Computed values

At the optPBE-vdW level, Ba2LuPO6 in Fm-3m (remark: without LO-TO splitting) shows an ω_max(Γ) of 717 cm^-1. According to HSE, LaRu2SiAs in I4mm, tetragonal (remark: without LO-TO splitting) has an ω_max(Γ) of 377 cm^-1. At the SevenNet-0 (machine-learned potential) level, Na2Ca2SbBi in P4mm, tetragonal (remark: without LO-TO splitting) shows an ω_max(Γ) of 180 cm^-1. According to HSE12s, LaPdNiZn in R3m, rhombohedral (remark: without LO-TO splitting) has an ω_max(Γ) of 206 cm^-1. According to MACE-MPA-0 (machine-learned potential), RbSe3Br in R3m, rhombohedral (remark: without LO-TO splitting) has an ω_max(Γ) of 291 cm^-1. At the HSE level, Ni3B in R-3c, rhombohedral (with the lattice vectors of Ni3C) (remark: without LO-TO splitting) shows an ω_max(Γ) of 698 cm^-1. At the HSE level, PbSi3CGe3 in Amm2, orthorhombic ((010) in-plane biaxial strain of +2.25%, no out-of-plane cell relaxation) (remark: without LO-TO splitting) shows an ω_max(Γ) of 613 cm^-1. According to r²SCAN, Cu3Au-type ZrIr3 (remark: without LO-TO splitting) has an ω_max(Γ) of 206 cm^-1.